Calculated properties

NaGaTe3 in Pnma, temperature: 600, bands: hse06, carriers: electrons, doping: 19 by strained cells' levels (r2SCAN, without spin-orbit coupling) → conduction-band deformation potential 1.7 eV
Au3GdO6 in P63mc by r²SCAN (remark: the magnetic order is undecided) → largest local moment 6.86 μB, magnetisation μ_0M 0.00 T, energy of the lowest non-ferromagnetic order relative to the ferromagnetic state 0.0 meV per magnetic atom
(310) Ba2C3 surface in I-43d by r²SCAN → surface energy per unit area 0.54 J m-2
Cs2SrSiS4 in P21/c by r²SCAN → bulk modulus B_0 23 GPa